DFT results

formula & space group & system & functional & remark & result \\
\hline
Ca2AsBr & P3m1 & - & MS2 & doubtful & hole effective mass (harmonic mean over directions) 1.042 m0 \\
NaLiTaNbO6 & R3 & - & PBEsol & - & hole effective mass (harmonic mean over directions) 2.241 m0; ΔH$_{mix}$ relative to Li$_{2}$TaNbO$_{6}$ (R3) and Na$_{2}$TaNbO$_{6}$ (R3) 17.62 meV atom⁻¹ \\
InGaAlAs$_{3}$ & No. 156 & - & PBE+D3(BJ) & doubtful: the gap is so narrow that the bands may be inverted & hole effective mass (harmonic mean over directions) 0.064 m0 \\
TiSiC$_{2}$ & No. 156 & - & LDA & - & hole effective mass (harmonic mean over directions) 0.313 m0 \\
PbSnO$_{2}$ & No. 99 & atomically thin sheet, 1 layer & rev-vdW-DF2 & - & hole effective mass (harmonic mean over directions) 5.880 m0 \\
BaSrHf2O6 & Cmmm & - & PBEsol+U & - & hole effective mass (harmonic mean over directions) 1.245 m0; Voigt–Reuss–Hill shear modulus 100.4 GPa; modulus of elasticity (Hill average) 249.5 GPa; highest phonon frequency at q = 0 for the cell used in the calculation 787.8 cm^-1; Poisson's ratio ν$_{H}$ in the Hill approximation 0.243; isotropic aggregate V$_{P}$ 6.066 km s⁻¹ \\
InGa2AlP4 & Amm2 & - & LDA & - & hole effective mass (harmonic mean over directions) 0.226 m0 \\
LaYO2I2 & Imma & - & r²SCAN+rVV10 & doubtful & hole effective mass (harmonic mean over directions) 0.652 m0 \\
In$_{3}$GaSeS$_{3}$ & No. 6 & - & PBE+D3(BJ) & - & hole effective mass (harmonic mean over directions) 0.241 m0; Voigt–Reuss–Hill shear modulus 16.86 GPa; modulus of elasticity (Hill average) 42.47 GPa; highest phonon frequency at q = 0 for the cell used in the calculation 312.3 cm^-1; ΔH$_{mix}$ relative to In$_{3}$GaSe$_{4}$ (Pm) and In$_{3}$GaS$_{4}$ (Pm) 3.648 meV atom⁻¹ \\
MgCdAl$_{4}$S$_{8}$ & No. 216 & - & r2SCAN & - & hole effective mass (harmonic mean over directions) 0.866 m0 \\
YBi$_{3}$Cl$_{12}$ & No. 229 & - & LDA & - & hole effective mass (harmonic mean over directions) 0.230 m0; Voigt–Reuss–Hill shear modulus 14.80 GPa; modulus of elasticity (Hill average) 39.45 GPa; highest phonon frequency at q = 0 for the cell used in the calculation 326.3 cm^-1; Poisson's ratio ν$_{H}$ in the Hill approximation 0.333 \\
CsLaNF & No. 160 & - & RPBE & doubtful & hole effective mass (harmonic mean over directions) 2.814 m0 \\